## 2H-aluminum nitride, Co_i, defects of charge -1 at 1×10²⁰ cm⁻³, no scattering by free electrons or holes, mean over crystal directions
PBEsol (partly with r2SCAN force constants) + T-matrix and Boltzmann transport results
remark: the same calculation in r2SCAN missed its lab check on dopants that give free carriers; the defect's scattering is probably a little low; from a small supercell, whose images affect the defect strongly
lattice thermal conductivity at 300 K (with only the defect's force-constant change, as if it had no mass): 176 W/(m K)

## beta-silicon nitride, As_N, Wyckoff 6h (N), charge -2, As off-centre, without free-carrier scattering, 1e20 cm⁻³ defects, averaged over crystal directions
HSE06 (partly with r2SCAN force constants) + T-matrix and Boltzmann transport results
remark: the same calculation in r2SCAN missed its lab check on dopants that give free carriers; the defect's scattering is probably a little low; may not be converged in the phonon mesh; this method makes the pure crystal's conductivity far too high
lattice thermal conductivity at 300 K (with only the defect's force-constant change): 87.6 W/(m K)